Crystal, Symmetry, Theory, Nearest neighbours (Np–Cl) [Å], Nearest neighbours (K–Cl) [Å], Nearest neighbours (Cs–Cl) [Å]
CsKNpCl6, P-31c, r2SCAN+rVV10, 2.61, 3.16, 3.49